Simulation summary

Crystal; Symmetry; Functional; Lattice energy [kJ mol⁻¹]
tricarbon disulfide; Cmce; r2SCAN+rVV10; 52.2
C6O3N6; P63/m; r2SCAN+rVV10; 101.8